Calculated properties

alpha-alumina, Mo dopant on an Al site, charge 0, spin 3/2, about C3 symmetry, nucleus: O with 3 Al at 1.84 to 2.02 Å and 1 Mo at 2.08 Å, 2.08 Å from the atom with the most spin, mean of 3 alike by HSE06 → principal ¹⁷O hyperfine value (smallest in size) -1.24 MHz, principal ¹⁷O hyperfine value (middle in size) 2.52 MHz, principal ¹⁷O hyperfine value (largest in size) -2.96 MHz, core-polarization part of the isotropic ¹⁷O hyperfine coupling 1.20 MHz
monoclinic ZrO2 (P21/c), N on O's site next to N on O's site, charge +2, spin 1, on the O site with 3 Zr at a mean 2.09 Å and the O site with 3 Zr at a mean 2.09 Å, about C1 symmetry, nucleus: O with 3 Zr at 2.07 to 2.12 Å, 2.67 Å from the atom with the most spin by HSE06 (remark: the ground state is unsure) → principal ¹⁷O hyperfine value (smallest in size) -1.96 MHz, principal ¹⁷O hyperfine value (middle in size) -2.08 MHz, principal ¹⁷O hyperfine value (largest in size) -7.97 MHz, core-polarization part of the isotropic ¹⁷O hyperfine coupling 1.44 MHz
monoclinic gallium oxide, Ta dopant on a Ga site, charge +1, spin 1/2, on the Ga site with 6 O at a mean 2.00 Å, about Cs symmetry, nucleus: O with 4 Ga at 1.87 to 2.09 Å, 3.66 Å from the atom with the most spin, mean of 2 alike by HSE06 (remark: sensitive to the k-mesh) → principal ¹⁷O hyperfine value (smallest in size) -4.71 MHz, principal ¹⁷O hyperfine value (middle in size) -5.04 MHz, principal ¹⁷O hyperfine value (largest in size) -6.80 MHz, core-polarization part of the isotropic ¹⁷O hyperfine coupling 0.41 MHz
HZO (HfZrO4) (Pc, no. 7), Cr dopant on a Hf site, polar orthorhombic phase, Hf and Zr in alternate (001) planes, charge -1, spin 3/2, about C1 symmetry, nucleus: O with 1 Cr at 2.05 Å, 1 Zr at 2.12 Å and 1 Hf at 2.13 Å, 2.05 Å from the atom with the most spin by HSE06 → principal ¹⁷O hyperfine value (smallest in size) 1.35 MHz, principal ¹⁷O hyperfine value (middle in size) 2.42 MHz, principal ¹⁷O hyperfine value (largest in size) 5.88 MHz, core-polarization part of the isotropic ¹⁷O hyperfine coupling -0.14 MHz
ferroelectric orthorhombic hafnium oxide, Ta dopant on a Hf site, charge 0, spin 1/2, about C1 symmetry, nucleus: O with 1 Ta at 2.02 Å and 2 Hf at 2.13 to 2.15 Å, 2.02 Å from the atom with the most spin by HSE06 (remark: the electron may be partly the host's own) → principal ¹⁷O hyperfine value (smallest in size) -3.25 MHz, principal ¹⁷O hyperfine value (middle in size) 5.65 MHz, principal ¹⁷O hyperfine value (largest in size) 7.22 MHz, core-polarization part of the isotropic ¹⁷O hyperfine coupling 0.77 MHz
anatase titanium dioxide (I4_1/amd, no. 141), complex of a F dopant on an O site and a Mg dopant on a Ti site, charge 0, spin 1/2, about C2v symmetry, nucleus: O with 3 Ti at 1.92 to 2.00 Å, 2.7 Å from the atom with the most spin, mean of 4 alike by HSE06 (remark: this charge is never the stable one) → principal ¹⁷O hyperfine value (smallest in size) -2.82 MHz, principal ¹⁷O hyperfine value (middle in size) -2.99 MHz, principal ¹⁷O hyperfine value (largest in size) -21.7 MHz, core-polarization part of the isotropic ¹⁷O hyperfine coupling 5.15 MHz
zinc oxide (ZnO), Mo dopant on a Zn site, charge +3, spin 1/2, about Cs symmetry, nucleus: O with 3 Zn at 1.95 to 1.98 Å and 1 Mo at 2.16 Å, 2.16 Å from the atom with the most spin by HSE06 → principal ¹⁷O hyperfine value (smallest in size) -1.31 MHz, principal ¹⁷O hyperfine value (middle in size) 3.84 MHz, principal ¹⁷O hyperfine value (largest in size) 4.88 MHz, core-polarization part of the isotropic ¹⁷O hyperfine coupling 0.06 MHz
cubic yttrium oxide (Ia-3, no. 206), Al dopant on an Y site, charge -1, spin 1/2, on the Y site with 6 O at a mean 2.28 Å, about C1 symmetry, nucleus: O with 1 Al at 1.85 Å and 3 Y at 2.42 to 2.47 Å, 2.47 Å from the atom with the most spin by HSE06 → principal ¹⁷O hyperfine value (smallest in size) -17.8 MHz, principal ¹⁷O hyperfine value (middle in size) -18.3 MHz, principal ¹⁷O hyperfine value (largest in size) -24.6 MHz, core-polarization part of the isotropic ¹⁷O hyperfine coupling 1.02 MHz
α-quartz silica (P3_221, no. 154), complex of a B dopant on a Si site and K in an interstitial position, charge +1, spin 1/2, about C1 symmetry, nucleus: O with 1 Si at 1.65 Å and 1 K at 2.44 Å, with the most spin by HSE06 → principal ¹⁷O hyperfine value (smallest in size) 92.4 MHz, principal ¹⁷O hyperfine value (middle in size) 94.1 MHz, principal ¹⁷O hyperfine value (largest in size) -306 MHz, core-polarization part of the isotropic ¹⁷O hyperfine coupling 111 MHz
magnesium oxide (MgO), complex of a Li dopant on a Mg site and the O vacancy, charge 0, spin 1/2, about C4v symmetry, nucleus: O with 6 Mg at 2.09 to 2.11 Å, 4.66 Å from the atom with the most spin, mean of 4 alike by HSE06 → principal ¹⁷O hyperfine value (smallest in size) -1.14 MHz, principal ¹⁷O hyperfine value (middle in size) -1.16 MHz, principal ¹⁷O hyperfine value (largest in size) -1.58 MHz, core-polarization part of the isotropic ¹⁷O hyperfine coupling 0.05 MHz
bixbyite indium oxide (Ia-3, no. 206), N in an interstitial position, charge +2, spin 1/2, about C1 symmetry, nucleus: O with 1 N at 1.34 Å and 2 In at 2.27 to 2.32 Å, 1.34 Å from the atom with the most spin by HSE06 → principal ¹⁷O hyperfine value (smallest in size) 9.16 MHz, principal ¹⁷O hyperfine value (middle in size) 11.8 MHz, principal ¹⁷O hyperfine value (largest in size) -74.0 MHz, core-polarization part of the isotropic ¹⁷O hyperfine coupling 21.5 MHz
hexagonal lanthanum oxide, Zn dopant on a La site, charge +1, spin 1, about Cs symmetry, nucleus: O with 1 Zn at 2.00 Å and 3 La at 2.45 to 2.63 Å, 3.1 Å from the atom with the most spin by HSE06 (remark: a lower, rearranged state exists) → principal ¹⁷O hyperfine value (smallest in size) 1.78 MHz, principal ¹⁷O hyperfine value (middle in size) -3.25 MHz, principal ¹⁷O hyperfine value (largest in size) -11.6 MHz, core-polarization part of the isotropic ¹⁷O hyperfine coupling 5.16 MHz
tetragonal germanium dioxide, complex of a Ga dopant on a Ge site and the O vacancy, charge 0, spin 1/2, about Cs symmetry, nucleus: O with 2 Ge at 1.86 to 1.88 Å and 1 Ga at 1.89 Å, 1.86 Å from the atom with the most spin by HSE06 (remark: this charge is never the stable one) → principal ¹⁷O hyperfine value (smallest in size) -118 MHz, principal ¹⁷O hyperfine value (middle in size) -118 MHz, principal ¹⁷O hyperfine value (largest in size) -153 MHz, core-polarization part of the isotropic ¹⁷O hyperfine coupling 6.88 MHz
hafnon (hafnium silicate), complex of a Si antisite on the Hf site and a Ti dopant on a Hf site, charge -1, spin 1/2, about Cs symmetry, nucleus: O with 1 Si at 1.63 Å, 1 Ti at 2.11 Å and 1 Hf at 2.23 Å, 2.11 Å from the atom with the most spin, mean of 2 alike by HSE06 → principal ¹⁷O hyperfine value (smallest in size) 3.32 MHz, principal ¹⁷O hyperfine value (middle in size) 4.31 MHz, principal ¹⁷O hyperfine value (largest in size) 4.74 MHz, core-polarization part of the isotropic ¹⁷O hyperfine coupling -0.65 MHz